{"compound": "the reaction CH3CHCH3* → CH3CHCH2* + H* on Al/Cu-terminated θ-CuAl2(101)", "method": "RPBE//rev-vdW-DF2", "remark": "not checked against measurements", "reaction energy for separately adsorbed reactants and products [eV]": 0.80}